Simulation summary

Fr2GeO3 (C2/m), (11-1) surface
functional: r2SCAN meta-GGA
valence band maximum below the vacuum level: 4.13 eV

trigonal RbKBaCu (P-3m1), spin-orbit: if heavy
functional: r²SCAN with the coupling to phonons
Sommerfeld coefficient γ (r2SCAN, SOC-corrected where applicable): 8.74 mJ/(mol K²)

VO2F (Cc), (11-2) surface
functional: r2SCAN meta-GGA
surface energy γ: 0.15 J/m²

Bi4CuRh4SnIr3Te3Se8 (R3), (01-12) surface
functional: r²SCAN+rVV10
surface energy γ: 0.97 J/m²